Simulation summary

| compound | symmetry | system | theory | remark | result | measured |
|---|---|---|---|---|---|---|
| FrLuSe2 | R-3m, No. 166 | - | PET-MAD-S 1.6+D3(BJ) (machine-learned potential) | without LO-TO splitting | top zone-centre optical mode 162 cm⁻¹ | - |
| hcp Mg | P63/mmc | - | DFT-r2SCAN | doubtful: the k-mesh, or the interpolation on it, may be too coarse | a 3.182 Å; lattice constant c 5.108 Å | a = 3.21 Å (hex) |
| YbNiC2 | Amm2 | neutral C vacancy, 32-atom cell, from the pure elements | DFT (LDA) | doubtful: it includes the strain energy of another functional's geometry | formation energy 2.1 eV | - |
| Ti2Pd2Sn | R-3m, No. 166 | (0001) slab, 4.7 Å slab | MACE-MPA-0 (machine-learned potential) | - | surface energy σ 1.3 J m⁻² | - |
| Au2Al | - | (001)-oriented slab, thickness of about 11 Å, with substitution of the outermost Au by Ag | DFT-HSE06 | - | DOS near EF (about ±0.2 eV) 0.209 states/eV per atom | - |
| RbSiH3 | P21/m | - | DFT-r2SCAN | - | directionally averaged hole effective mass (harmonic mean) 1.071 m₀ | - |
| Li2RuBr6 | R-3 | - | DFT (LDA) | - | magnetic moment 0.2 μ_B/atom | - |
| NbCu2 | P6/mmm, No. 191 | (11-20) slab, 4.2 Å slab | DFT-r2SCAN | - | DOS near EF (about ±0.2 eV) 1.147 states/eV per atom | - |